Computed values

We ran r2SCAN on ordered BaMg0.75Zn0.25 in P4/mmm and found that its cell volume per atom is 40 Å³ per atom.

When Fe3CoBi4O12 in P1 is calculated with r2SCAN+U, the effective mass of electrons is 13.00 m₀.

When Ag4Mg2Sc3 in P-3m1 is calculated with r2SCAN, the Sc-3d N(EF) per eV per Sc atom is 1.55 and the Ag-4d N(EF) per eV per Ag atom is 0.064.

When AuPd12Fe3 in P4/mmm is calculated with r2SCAN, the D(EF) with spin-orbit interaction is 0.64 per eV per atom.